DFT results

| crystal | space group | theory | density [g/cm³] | energy above competing phases [meV/atom] |
|---|---|---|---|---|
| Bi2MoO5Br2 | Amm2 | optB86b-vdW | 6.25 | 97 |